Q: What does PBEsol give for the Mo monomer on Al(111) with a quarter of the first-layer atoms replaced by Si (remark: not checked against measurements; the adatom is metastable, as it's lower once it enters or rearranges the surface; the added element's arrangement is assumed)?
A: The activation energy for adatom hopping along the easiest direction is 1.271 eV and the E_exch, barrier for swapping with a top-layer atom is 0.171 eV.